Simulation summary

According to r2SCAN meta-GGA, MgZnHfTiN4 (space group P2/m) (remark: doubtful: the cell and its end members may not have kept one structure) has an energy of mixing ΔE_mix (reference states: Mg2HfTiN4 and Zn2HfTiN4, both in space group P2/m) of -9.719 meV/atom.